RPBE//rev-vdW-DF2 gives SiH3N(CH3)2 adsorbed on Si-terminated NbSi2(10-12) precovered with 3.9 N(CH3)2 per nm² (1.53 nm² cell) (remark: the same calculation in rev-vdW-DF2 missed its lab check on clean surfaces; an adsorbed state may be short-lived) an energy of adsorption (negative = exothermic) of 0.33 eV.

optB88-vdW//rev-vdW-DF2 predicts that MeCp-precovered Ru(0001) (1.9 ligands/nm²) with adsorbed CH3OH (A = 1.59 nm²) (remark: the same calculation in rev-vdW-DF2 missed its lab check on clean surfaces) has an energy of adsorption (negative = exothermic) of -0.64 eV.

RPBE//rev-vdW-DF2 predicts that SiCl4 adsorbed on Si-terminated CoSi2(111) precovered with 9.0 Cl per nm² (1.12 nm² cell) (remark: the same calculation in rev-vdW-DF2 missed its lab check on clean surfaces; the surface itself rearranges; may include a further rebuilding of the surface) has an energy of adsorption (negative = exothermic) of 0.19 eV and a ΔE_ads relative to the clean surface (positive = weaker adsorption) of -0.03 eV.

rev-vdW-DF2 gives Ni(tmeda)Cl2 adsorbed on Ni/Si-terminated NiSi(111) precovered with 5.2 CH3 per nm² (1.54 nm² cell, tmeda: tetramethylethylenediamine) (remark: this method missed its lab check on clean surfaces) an energy of adsorption (negative = exothermic) of -0.61 eV.

RPBE//rev-vdW-DF2 gives Al(N(CH3)2)2F adsorbed on Al/Ru-terminated RuAl(110) (remark: the same calculation in rev-vdW-DF2 missed its lab check) an energy of adsorption (negative = exothermic) of -1.18 eV and a formation energy referenced to solid Al and gas-phase CH4, NH3, HF and H2 of 1.80 eV.

RPBE//rev-vdW-DF2 predicts that TiCl4 adsorbed on Al-terminated γ-TiAl(110) precovered with 8.8 CH3 per nm² (1.37 nm² cell) (remark: the same calculation in rev-vdW-DF2 missed its lab check on clean surfaces; the surface itself rearranges; the layer rearranges into a higher form than its reference, and a lower one may exist; the layer has a lower arrangement that the search missed; the search may have missed a lower arrangement of the layer; may include a further rebuilding of the surface; the layer is metastable) has an energy of adsorption (negative = exothermic) of 1.84 eV and a ΔE_ads relative to the clean surface (positive = weaker adsorption) of 3.12 eV.

optB88-vdW//rev-vdW-DF2 predicts that SiH3OC(CH3)(CHC(CH3)(O)) on Ir(100) (remark: the same calculation in rev-vdW-DF2 missed its lab check; a lower, chelated state may have been missed) has an energy of adsorption (negative = exothermic) of -2.08 eV and an energy of formation from CH4(g), H2O(g), SiH4(g) and H2(g) of 2.92 eV.

RPBE//rev-vdW-DF2 gives Ni(dmap)2 adsorbed on Al/Ni-terminated NiAl(110) precovered with 7.3 CH3 per nm² (1.64 nm² cell, dmap: 1-dimethylamino-2-propoxide) (remark: the same calculation in rev-vdW-DF2 missed its lab check on clean surfaces) an energy of adsorption (negative = exothermic) of 0.37 eV.